| crystal | space group | method | bulk modulus [GPa] |
|---|---|---|---|
| magnesium silver antimonide | F-43m, #216 | r2SCAN+rVV10 | 57 |
| YThBi | P4/nmm, #129 | r2SCAN+rVV10 | 74 |
| ScCuSi₂ | P4/nmm, #129 | r2SCAN | 97 |
| BaIn₂As₂ | P6₃/mmc, #194 | r2SCAN+rVV10 | 50 |
| LaHgCd | P6₃/mmc, #194 | r2SCAN+rVV10 | 56 |
| NbBeSi | Pnma, #62 | r2SCAN | 178 |
| Li₂TiGeO₅ | P-1, #2 | r2SCAN | 100 |
| Ba₂PdO₃ | Immm, #71 | r2SCAN | 97 |
| Li2GeF6 | P42/mnm | r2SCAN+rVV10 | 63 |
| La2NiOsI | P-6m2 | r2SCAN | 59 |
| Ba₄Mo₉S₂₂ | P1, #1 | r2SCAN+rVV10 | 51 |
| Be₆B₂O₉ | P1, #1 | r2SCAN | 219 |
| Sr₂Ru₃RhSi₄ | C222, #21 | r2SCAN | 85 |
| KNa₂Cd₃P₃ | P6₃/mcm, #193 | r2SCAN | 35 |
| Gd2Pd2Tl | P4/mbm | r2SCAN | 87 |
| SrAgBi | P6₃/mmc, #194 | r2SCAN+rVV10 | 44 |